Q: What does spin-polarized r2SCAN+rVV10 on geometries relaxed without spin give for a wurtzite-phase Al0.67Sc0.33N(0001) layer between two platinum (111) contacts held at the same potential (8 cation planes thick, ordered alloy with zigzag chains of the rarer cation, fcc Pt strained to fit the film, single domain, with 1/3 F added for each outermost cation at its top interface) (remark: not checked against measurements; an interface reacted)?
A: The [E(P↑) − E(P↓)]/A is -0.16 J m⁻².